Calculated properties

Within rev-vdW-DF2, the reaction N2H4* → 2 NH2* on Rh(111) precovered with 1.9 (MeCp) per nm² (slab cell with a surface area of 1.57 nm²) (remark: this method missed its lab check on clean surfaces' barriers; the clean surface's cell may differ in width) is found to have a change in transition-state energy from the clean surface, with both energies relative to the gas of 0.41 eV.
Ta on Cd's site in Mg3CdTe4 in P-43m (an ordered alloy) was studied in HSE, where its minimum stable charge state equals 0.00 e.
the reaction Cu(hfac)(vtms)* → Cu(hfac)* + vtms* on Al/Cu-terminated θ-CuAl2(101) (hfac: hexafluoroacetylacetonate, vtms: vinyltrimethylsilane, SiC5H12) was studied in optB88-vdW//rev-vdW-DF2 (remark: the same calculation in rev-vdW-DF2 missed its lab check), where its reaction barrier measured from the adsorbed reactant equals 0.25 eV and its transition-state energy referenced to the vapour-phase reactant equals -2.23 eV.
the reaction Ru(CH2CHCHCH2)(PhEt)* → Ru(CH2CHCHCH2)* + PhEt* on Ru(0001) (PhEt: ethylbenzene) was studied in optB88-vdW//rev-vdW-DF2 (remark: this method puts whole depositions too far uphill; a bond is so stretched that an adsorbate may be little more than its pieces), where its reaction energy for separately adsorbed reactants and products equals -0.75 eV.
A surface Zn atom (bonded to 3 O, and to N of the adsorbate; level with the adsorbate-free surface's top heavy atom; one of 2 alike) beside the adsorbed product of the step ZrCp(NMe2)3 → Zr(C5H5)(NMe2)2* + NMe2* on unfunctionalized (10-10) face of ZnO in the wurtzite structure (at a coverage of 0.75/nm²) was studied in PBEsol ΔSCF on r2SCAN+rVV10 geometries (remark: its lab check passed, but had no case like this; its calibration, in a metal, may not carry over; the product may have lower forms), where its Zn 2p3/2 core-level binding energy (CLBE, from the surface's pre-adsorption vacuum level, aligned to one measured peak) equals 1026.62 eV.
Substitutional Li in hexagonal titanium (Ti) in P63/mmc, No. 194 was studied in r²SCAN (remark: not checked against measurements), where its dissolution energy of Li, referenced to bulk Li equals 0.99 eV.
Within r2SCAN + T-matrix and Boltzmann transport, Li on Zn's site in ZnInGaO4 in R3m (ordered model, charge -1, no free-carrier scattering, 1e20 defects/cm³, 300 K, relaxation-time approximation) (remark: this method missed its lab check on dopants that give free carriers; the defect's scattering is probably a little low; the real, disordered material conducts heat much less well) is found to have a mean free path below which phonons carry 50% of the heat of 200 nm.
Within PBE0-D3(BJ)/SMD//B3LYP-D4, the aqueous cleavage of the Si-O bond of Si(OSiH3)2(O⁻)-OSiH3 (a cluster model of SiO2 in an alkali) by water (helped by H3PO4) (3 further explicit waters, etchant at 1 mol/L, associative path) (remark: this method missed its lab check; in ωB97M-V/SMD it lies below a neighboring minimum, so is no barrier from that side) is found to have a first transition-state free energy referenced to the reactants at infinite separation (silicon–oxygen bond formation, 25 °C) of 0.4 kJ/mol and a ΔG(TS3, H transfer) vs. separated reactants at 25 °C of -3.9 kJ/mol.
Within r2SCAN+rVV10, Ga substituting for Mo in free-standing monolayer 2H-MoSe2 (remark: such values missed their lab check) is found to have a charge-state transition level (+1/0) referenced to the VBM of -0.10 eV, a charge-state transition level (+1/0) under the CBM of 1.67 eV, a vacuum-referenced (+1/0) charge transition level of -5.68 eV, a charge-state transition level (0/-1) referenced to the VBM of 0.97 eV, a charge-state transition level (0/-1) under the CBM of 0.60 eV and a vacuum-referenced (0/-1) charge transition level of -4.61 eV.
Within r²SCAN, the (100) surface of Ni3Si in Pm-3m (L12 structure, 17.3 Å slab, relaxed in the 1×1 cell, cut between atomic planes 1.73 Å apart, with Ni and Si outermost on one side and Ni on the other, on the side cut with Ni outermost, for the outermost Ni atom) (remark: r2SCAN probably overstates the clean faces' magnetism) is found to have a vertical shift from the bulk lattice site (positive towards the vacuum) of -0.07 Å, a magnitude of the lateral shift from the unrelaxed bulk position of 0.00 Å, a partial charge from Bader analysis of -0.15 e, a shortest nickel-silicon distance of 2.362 Å and a local magnetic moment of 0.36 Bohr magnetons.
N on O's site in anatase TiO2 in I41/amd (net spin 0 μB at charge +5 and 1 μB at charge +4) was studied in r²SCAN (remark: it has rearranged away from the named sites; one charge is never the lowest (negative U); the host also self-traps holes; such energies were too low in their lab check), where its vertical photoluminescence energy for hole capture at charge +4 equals 0.12 eV.
An O atom (bonded to 2 Si at 1.63 to 1.64 Å with an angle of 135°; 2.8 Å from the defect's centre; 4.4 Å into the amorphous Si4O5N2 from the other interface) at an O vacancy (charge 0; 4.2 Å into the amorphous Si4O5N2 from the interface) in a stack of Si4O5N2 film on the Si(001) substrate was studied in PBEsol ΔSCF on HSE06 geometries (remark: atoms' shifts narrowly missed their lab check; one small model of the interface), where its XPS binding-energy shift of O 1s from the same atom's defect-free value equals 0.04 eV, its O 1s chemical shift due to initial-state effects, relative to the same atom in the defect-free system equals 0.13 eV and its final-state contribution to the O 1s core-level shift relative to the same atom without the defect equals -0.09 eV.
Within r2SCAN+rVV10, a free-standing (110) film of 8 cation layers cut from monoclinic (P21/c) Hf0.5Zr0.5O2 (Hf and Zr in alternate planes, with 3 × (O added as a peroxide) on each face per 38 Å² cell) (remark: not checked against measurements; the k-mesh can miss a band edge) is found to have an E_vac − E_VBM at the surface with the higher E_vac of 7.12 eV, an IE (lower-E_vac face) of 6.61 eV, an electron affinity of the surface with the higher vacuum level of 4.10 eV, an E_EA on the low-vacuum-level side of the slab of 3.60 eV and a calculated band gap E_g (counting any surface states) of 3.02 eV.
Within RPBE on rescaled r2SCAN geometries, a self-supporting film (orientation (111), thickness 0.76 nm) of cubic cobalt monosilicide (CoSi) in P213, No. 198 (12 atomic layers, inequivalent faces, top face Co-terminated and cut 0.71 Å above the next Si layer, with an ordered H overlayer of 3 atoms/nm² on the top face) (remark: functionals differ widely on its moments) is found to have a N(E_F) per atom of the conductor of 0.614 states/(eV atom).
A pair made of a vacant Mg site and Na incorporated on the Mg sublattice in rock-salt magnesia (charge 0, spin 3/2, about Cs symmetry, nucleus: O with 5 Mg at 2.13 to 2.22 Å, 2.9 Å from the atom with the most spin) was studied in HSE, where its p contribution to the site's PAW-sphere spin magnetisation equals 0.614 electrons.
oxygen-deficient ferroelectric o-phase ZrO2 (Pca2_1), uncompensated, O-site vacancy fraction 1.56% (film orientation: (001), biaxial strain: +2%, cell: Zr32O63) was studied in r2SCAN+rVV10, where its O effective coordination number equals 3.4.
The reaction Ge-S + NH3 → Ge-NH2 + H-S of one molecule with one Ge-S bond in non-crystalline GeS2 (one site chosen for a low-lying TS, d(Ge–S) = 2.15 Å, ∠Ge–S–Ge = 105°, 3 S on the attacked Ge, 2 Ge on the leaving S) was studied in r2SCAN+rVV10 (remark: this method missed its lab check on reaction energies; a learned potential made the glass; other bonds change too; includes a settling of the glass itself), where its Gibbs free energy of reaction at 25 °C with each gas at 1 bar equals -0.50 eV, its Gibbs free energy of reaction at 400 °C with each gas at 1 bar equals 0.05 eV and its Gibbs free energy of reaction at 900 °C with each gas at 1 bar equals 0.71 eV.
A pair made of Ti incorporated on the Ga sublattice and Li incorporated on the Ga sublattice in beta-gallium(III) oxide in C2/m, No. 12 (charge +1, spin 1, on the Ga site with 4 O at a mean 1.84 Å and the Ga site with 6 O at a mean 2.00 Å, about C1 symmetry, nucleus: Ga with 4 O at 1.82 to 1.89 Å, 1.89 Å from the atom with the most spin) was studied in PBEsol on HSE06 geometries (remark: the sign means little, as η is near 1), where its ⁶⁹Ga quadrupolar coupling constant C_Q equals 18.2 MHz.
(CH3)2NNH2* dissociating to N(CH3)2* + NH2* on Ir(111) carrying 1.9 preadsorbed (Cp) per square nanometre (slab cell with a surface area of 1.61 nm²) was studied in harmonic transition-state theory on RPBE//rev-vdW-DF2 (remark: the layer has a lower arrangement that the search missed; any barrier to entering the layer is left out; may be too fast, as any rise to the separated fragments isn't counted), where its log10(reaction probability per collision from the gas) at 300 °C, site blocking by the layer ignored equals -9.8.
gaseous RhFCl2 (name: dichlorofluororhodium) was studied in G0W0@ωB97X-D3(BJ)//ωB97X-D3(BJ) (remark: not checked against measurements), where its BE of occupied level 7 (levels counted from the highest, degeneracies grouped) equals 11.7 eV, its BE of occupied level 8 (levels counted from the highest, degeneracies grouped) equals 12.2 eV, its BE of occupied level 9 (levels counted from the highest, degeneracies grouped) equals 12.7 eV, its BE of occupied level 10 (levels counted from the highest, degeneracies grouped) equals 13.1 eV, its BE of occupied level 11 (levels counted from the highest, degeneracies grouped) equals 13.2 eV and its BE of occupied level 12 (levels counted from the highest, degeneracies grouped) equals 13.7 eV.
substitutional nitrogen (N_O) near the interface in an amorphous Al2O3-on-InGaZn4O7 stack, both layers amorphous (1.0 Å from interface 1 in a-InGaZn4O7, coordinated by 1 Al, 2 Ga and 1 Zn) was studied in HSE (remark: one site in one model; a metastable level; a nearby site is lower; a lower state of another sort isn't counted; includes a wider rearrangement of the stack; not converged with the cell's size; an unsure charge correction; this method missed its lab check; includes rebonding), where its charge transition level above the a-InGaZn4O7 VBM for +4 → +5, at the fixed geometry of the initial charge state equals -0.32 eV, its Franck-Condon relaxation energy in charge state +5 after the vertical transition from +4 equals 1.52 eV and its ΔQ (+5/+4) equals 5.8 amu^½ Å.
The reaction H2(g) → H* + H* (dissociative adsorption) at the two atoms of one dimer (bare As and bare As) on clean InAs(001) with the β2(2×4) reconstruction (upper dimer, 2.96 nm² supercell) was studied in r2SCAN+rVV10, where its zero-point vibrational contribution to the activation energy out of the adsorbed precursor state equals -0.07 eV, its zero-point correction to E_TS, with the separated reactants as the zero of energy equals 0.00 eV, its ΔE_ZPE of adsorption, prior to reaction equals 0.07 eV and its zero-point correction to ΔE_rxn, from the separated reactants to the product equals 0.12 eV.
Within LAK on r2SCAN geometries, an O atom (bonded to 2 In and 1 Zn; to 3 In and 1 Zn without the defect; 3.26 Å from the defect) at an O vacancy holding one H (charge +1; as H on metal; the missing O was bonded to 3 In; nearest metals In at 2.1 Å, In at 2.3 Å, In at 2.5 Å, Zn at 3.4 Å and In at 3.5 Å) in amorphous In-Ga-Zn-O (In:Ga:Zn = 5:1:6) (remark: such values missed their lab check; a learned potential made the glass) is found to have an oxygen-17 quadrupolar coupling C_Q of 0.84 MHz.
Within HSE, Al on Si's site next to Al on Si's site in 4H-SiC in P63mc (on the hexagonal site of Si and the hexagonal site of Si, net spin 1 μB at charge -1 and 0 μB at charge -2) (remark: the pair isn't bound at some charges; such values missed their lab check) is found to have an emission linewidth at 0 K for electron capture by the -1 charge state of 0.41 eV and a photoluminescence linewidth at 0 K for recombination of a valence-band hole with the defect in charge state -2 of 0.32 eV.
Within HSE06 ΔSCF, an added Cl atom (bonded to 1 Si at 2.07 Å; 0.4 Å into the amorphous SiO2 from the Si0.5Ge0.5/SiO2 interface at the channel's upper face) at a Si dangling bond (backed by one Ge, one O and one Si) with added Cl (charge 0; 0.2 Å into the Si0.5Ge0.5 from the Si0.5Ge0.5/SiO2 interface at the channel's upper face) in a stack of HfO2/SiO2 on strained Si0.5Ge0.5(001) lattice-matched in plane to Si (remark: atoms' shifts narrowly missed their lab check; one small model of the interface; the alloy is an ordered stand-in) is found to have a Cl 2p3/2 core-level energy below the Si0.5Ge0.5 valence band maximum, with one-point calibration to experiment of 198.96 eV.
Within r2SCAN+rVV10, polar orthorhombic (Pca21) ZrO2 with In on 6.25% of the cation sites and compensating vacancies on 1.56% of the O sites ((111) film at -2% biaxial strain, one quasi-random Zr30In2O63 cell, lowest unconstrained path found for polarization reversal in 32 formula units) (remark: not checked against measurements) is found to have a polarisation switching barrier of 16.9 meV per formula unit.
A pair made of the N self-interstitial and P incorporated on the N sublattice in hexagonal gallium(III) nitride (charge +1, C1 symmetry, local vibrational mode: the 2nd highest of 6 found about its light atoms) was studied in r²SCAN (remark: may lie within the host's longitudinal optical band), where its angle between the c axis and the displacement of the defect N atom equals 45 degrees.
an atom of aluminum in place of silicon at the coincidence boundary between the Si-terminated (111) face of CoSi2 and (0001)-oriented β-Si3N4 (one solute per 0.49 nm² of interface, lattice-matched at 4:1 surface cells with a 0° twist, mismatch strain of -1.2% and -1.2% taken up by Si3N4) was studied in GGA-PBEsol (remark: the same calculation in r2SCAN missed its lab check; an idealized interface, with no sites tried inside the Si3N4; depends on the coverage, as the cell is narrow; the fracture surfaces are metastable; holds only for this coverage, as the guest rebuilds the face; includes a transfer of charge that parted faces wouldn't have), where its effect of solute on work of separation, per solute atom, Rice-Wang (positive = cohesion-enhancing, negative = embrittling), Si3N4-side fracture surface carrying the solute equals 0.39 eV.
An O vacancy with one H 4.3 Å away (charge 0; as H on metal; the missing O was bonded to 2 In and 2 Zn; the metals nearest to the vacant site are Zn at 1.9 Å, In at 2.1 Å, Zn at 2.2 Å, Zn at 2.6 Å and Zn at 3.2 Å) in amorphous In-Ga-Zn-O (In:Ga:Zn = 1:1:2) was studied in HSE (remark: not checked against measurements; a learned potential made the glass; it may ionize in a larger cell), where its energy above the average of the two neighbouring charge states (positive values indicate a form that is never stable) equals 1.27 eV.
P_i migration in orthorhombic dinickel silicide (Ni2Si) in Pnma, No. 62 (stable configuration: substitutional P on the Si sublattice plus the ejected Si atom) was studied in PBEsol on rescaled r2SCAN geometries (remark: not checked against measurements; the lowest interstitial has a host atom off its site, which may take a high barrier to reach; in the undisturbed crystal it would dissolve less, bind to vacancies more strongly and perhaps move faster; the small cell strains the saddle, raising its energy; reaching this path from the most stable site may cost more), where its classical migration barrier in the [010] direction (no zero-point correction) equals 0.90 eV and its E_m along [010] (incl. r2SCAN ZPE) equals 0.88 eV.
gaseous Si(NCO) (name: (isocyanato)silicon) was studied in binary-encounter-Bethe (BEB) theory on G0W0 levels//ωB97X-D3(BJ) (remark: not checked against measurements), where its total ionisation cross section σ_ion for 50 eV electrons equals 7.93 Å², its total ionisation cross section σ_ion for 70 eV electrons equals 8.29 Å², its total ionisation cross section σ_ion for 100 eV electrons equals 8.03 Å², its total ionisation cross section σ_ion for 200 eV electrons equals 6.37 Å², its total ionisation cross section σ_ion for 500 eV electrons equals 3.77 Å² and its total ionisation cross section σ_ion for 1000 eV electrons equals 2.29 Å².
A pair made of Lu incorporated on the Hf sublattice and C incorporated on the O sublattice in monoclinic hafnia (charge 0, spin 1/2, on the O site with 3 Hf at a mean 2.08 Å, about C1 symmetry, nucleus: Hf with 7 O at 2.05 to 2.22 Å, 3.07 Å from the atom with the most spin) was studied in HSE, where its integrated spin magnetization in the atom's Voronoi volume equals 0.007 electrons and its integrated d spin density inside the atomic PAW sphere equals 0.006 electrons.